Computed values

* ZnMnO3 (space group R-3), (0001) surface: r2SCAN+U ionization potential 6.4 eV
* AlSc3O6 (space group #148), (21-31) surface: r2SCAN meta-GGA ionization potential 6.1 eV
* VPtO4 (space group #109), (100) surface: r2SCAN+U+rVV10 ionization potential 6.6 eV
* Ba3Si4P6 (space group #11), (10-1) surface: r2SCAN meta-GGA ionization potential 2.7 eV
* BeZn2O3 (space group #44), (100) surface: r2SCAN meta-GGA ionization potential 6.3 eV
* LaSb3Se6 (space group P21/m), (001) surface: r2SCAN meta-GGA ionization potential 5.7 eV
* Gd2Si4CN6 (space group #14), (010) surface: r2SCAN meta-GGA ionization potential 3.5 eV
* Ge3TeS2 (space group #12), (001) surface: r2SCAN+rVV10 ionization potential 4.4 eV
* RuSr3LiO6 (space group #167), (01-12) surface: r2SCAN meta-GGA ionization potential 3.0 eV
* Cd4Se3S (space group Pmn21), (010) surface: r2SCAN+rVV10 ionization potential 6.0 eV
* HfPdTe2 (space group #14), (100) surface: r2SCAN+rVV10 ionization potential 5.0 eV
* TaCrO4 (space group #109), (100) surface: r2SCAN meta-GGA ionization potential 6.5 eV
* Sr3B2O6 (space group #58), (013) surface: r2SCAN meta-GGA ionization potential 4.4 eV
* Al2SbP (space group I-42d), (110) surface: r2SCAN meta-GGA ionization potential 5.5 eV
* CaCuAs (space group P63/mmc), (10-12) surface: r2SCAN meta-GGA ionization potential 3.4 eV
* Cu3Mg2SbO6 (space group R-3c), (11-20) surface: r2SCAN meta-GGA ionization potential 5.0 eV
* NbTaO4 (space group #12), (001) surface: r2SCAN meta-GGA ionization potential 5.5 eV
* GdLiS2 (space group #166), (0001) surface: r2SCAN meta-GGA ionization potential 4.9 eV
* Ta12YGd3O36 (space group #8), (010) surface: r2SCAN meta-GGA ionization potential 6.8 eV
* BiFeB2O6 (space group #148), (10-14) surface: r2SCAN+U ionization potential 6.5 eV
* Sn4PbTe5 (space group #139), (110) surface: r2SCAN+rVV10 ionization potential 4.4 eV
* Ta2ZnSr3O9 (space group #164), (01-12) surface: r2SCAN meta-GGA ionization potential 5.9 eV
* scheelite-type HfSiO4 (space group I41/a), (001) surface: r2SCAN meta-GGA ionization potential 7.8 eV
* Mo3Rb2O10 (space group #15), (110) surface: r2SCAN meta-GGA ionization potential 7.1 eV